First-principles data

Formula & Case & Theory & Remark & ⁶⁷Zn quadrupole coupling C_Q (eQV_zz/h) [MHz] \\
\hline
InGaZnO4 with an amorphous structure & Zn atom (bonded to 4 O; 3.69 Å from the defect) at an O vacancy (charge +2; the missing O was bonded to 1 In, 1 Ga and 1 Zn; nearest metals In at 2.1 Å, Zn at 2.2 Å, Ga at 2.4 Å, Zn at 2.9 Å and Zn at 3.0 Å) & HSE06 on r2SCAN geometries & such values missed their lab check; a learned potential made the glass; the sign means little, as η is near 1 & 10.8 \\